Calculated properties

With our DFT code (PBE), we obtain for the Σ7(21-30) GB in Ru with co-segregated B and P a boundary energy of -0.458 J/m², an embrittling potency of 0.444 eV per solute and a boundary expansion of 0.736 Å.

Calculations on Fe Σ5(210) GB + B + Zr with spin-polarised PBE yield a boundary energy of -1.95 J/m², a segregation energy of -2.02 eV per solute, a segregation energy of the least bound solute of -1.31 eV and a boundary expansion of 1.27 Å.

Calculations on Ru (10-12) twin with Be and Zr with our DFT code (PBE) yield a boundary energy of -0.293 J/m², a work of separation of 5.13 J/m² and an embrittling potency of 0.380 eV per solute.

With our DFT code (PBE), we obtain for the iridium Σ5(310) tilt boundary with oxygen as a segregated impurity a boundary energy of 0.515 J/m², a segregation energy of -1.54 eV per solute, a segregation energy of the least bound solute of -1.54 eV and a boundary expansion of 0.709 Å.

With our DFT code (PBE), we obtain for the Σ = 5 (310) boundary in molybdenum with two B segregants a boundary energy of -1.88 J/m², a work of separation of 5.45 J/m² and a boundary expansion of 0.477 Å.

Calculations on the Σ7(21-30) GB in Zr with co-segregated Au and Pt with VASP (PBEsol) yield a boundary energy of -0.287 J/m², a segregation energy of -1.09 eV per solute and a boundary expansion of 0.651 Å.

With our DFT code (PBE), we obtain for the Σ7(21-30) GB in Zr with co-segregated Cu and Ni a boundary energy of -0.500 J/m², a segregation energy of -1.43 eV per solute and a boundary expansion of 0.508 Å.

With spin-polarised PBE, we obtain for Fe Σ5(210) GB + S + Y a boundary energy of -1.79 J/m², a segregation energy of -1.93 eV per solute, a segregation energy of the least bound solute of -1.84 eV and a boundary expansion of 2.00 Å.

With PBE, we obtain for the Σ = 5 (210) boundary in aluminum with two Co segregants a boundary energy of -0.479 J/m², a work of separation of 2.05 J/m², a segregation energy of -1.16 eV per solute and a segregation energy of the least bound solute of -1.32 eV.

With VASP (PBEsol), we obtain for the copper Σ5(310) tilt boundary with boron as a segregated impurity a boundary energy of -0.151 J/m², a segregation energy of -1.49 eV per solute, a segregation energy of the least bound solute of -1.49 eV and a boundary expansion of 0.497 Å.

Calculations on Rh Σ5(310) GB + B + Zr with VASP (PBEsol) yield a boundary energy of -0.217 J/m², a segregation energy of -1.31 eV per solute and a boundary expansion of 1.24 Å.

With our DFT code (PBE), we obtain for the Σ = 5 (210) boundary in aluminum with two Cu segregants a boundary energy of 0.033 J/m², a segregation energy of -0.553 eV per solute and a boundary expansion of 0.745 Å.